Simulation summary

Calculations on a Cd5STe4(100) slab (I-4m2) (6.8 Å film) with r2SCAN yield an IP of 5.46 eV.
With HSE06, we obtain for a (110) surface slab of CrZn4 (about 13 Å thick ({210} on the underlying cubic axes)) a N(E) within ~0.2 eV of EF of 0.233 states/eV per atom and a degree of spin polarisation around EF of -18.76 %.
Calculations on the (11-20) surface of La4Zn3Ga (R-3m) (5.2 Å film) with HISS yield a calculated VBM–CBM gap of 0.00 eV.
Calculations on MgHg3SeTe3 (R3m) with HSE06 yield a calculated E_gap (HOMO-LUMO) of 0.164 eV.
With rigid-ion Morse (force field), we obtain for CaMg3Ti4O12 (Pm) a volume per atom of 10.4 Å³/atom.
With HSE06, we obtain for Ni substituting for Al in Cu2Sb-type MnAlGe (P4/nmm) (1 in 8) a N(E) within ~0.4 eV of EF of 0.261 states/eV per atom, a degree of spin polarisation around EF of -10.67 %, a M_tot per cell of 29.62 μ_B and a max. atomic spin moment ms of 3.876 μ_B.
Calculations on a two-dimensional (2D) nanosheet of Mg2MnCl6 (C2/m) (1 layer) with vdW-DF-C09 yield a total magnetic moment per atom of 0.56 μB per atom.
Calculations on the (100) surface of MgAgZn2 (I-4m2) (4.1 Å film) with r2SCAN yield a WF of 3.77 eV.
Calculations on lithium substituting for lead (Li_Pb) in rocksalt lead(II) selenide (1 in 16) with r2SCAN yield a substitution energy E_sub of -0.28 eV.
With PBEsol, we obtain for Zn4STe3 (I-42m) a hole effective mass (harmonic mean over directions) of 0.220 m0, a Hill shear modulus of 26.47 GPa, an isotropic Young's modulus in the Voigt–Reuss–Hill (VRH) scheme of 68.74 GPa, a second-order elastic constant C11 of 79.76 GPa and a second-order elastic constant C12 of 45.37 GPa.
With r2SCAN, we obtain for TiPdGe (P-62m) a N(E) within ~0.4 eV of EF of 0.584 states/eV per atom.
Calculations on the (11-20) surface of SrUO4 (R-3m) (5.8 Å film) with HSE06 yield a calculated VBM–CBM gap of 3.32 eV.
With PBEsol, we obtain for Pb2GeO4 (lead orthogermanate) (Fddd) an enthalpy of formation of -1.41 eV atom⁻¹.
Calculations on Ag substituting for V in corundum-type V2O3 (R-3c) (1 in 16) with MVS yield a N(E) within ~0.4 eV of EF of 0.553 states/eV per atom, a degree of spin polarisation around EF of 97.24 %, a M_tot per cell of 27.99 μ_B and a max. atomic spin moment ms of 1.855 μ_B.
With PBEsol, we obtain for a (100) surface slab of PdNiP (about 14 Å thick (on the ordered crystal's own axes), with Pt for the outermost Ni) a WF of 5.27 eV.
With HSE06, we obtain for neutral antisite palladium on the niobium sublattice (Pd_Nb) in Nb2Pd9Zn (P4/mmm) (24-atom cell) (remark: doubtful: the average over energy may be far from the value at the Fermi level itself, and can even change the other way) a N(E) within ~0.4 eV of EF of 0.373 states/eV per atom.